Simulation summary

r2SCAN gives Ti2V2Rh (I4/mmm, tetragonal) a reflectivity at 450 nm of 51 %, a reflectivity at 550 nm of 56 %, a reflectivity at 633 nm of 61 % and a reflectivity at 650 nm of 62 %.